formula  space group  case  functional  net Bader charge [e]  shortest Si-Si interatomic distance [angstrom]
Si  Fd-3m  (311) face, Si atom 0.74 Å beneath the outermost atom on one side of a stepped slab, thickness 18.0 Å, in-plane cell 7.69 Å × 13.33 Å, cell angle 73°  r²SCAN  -0.38  2.27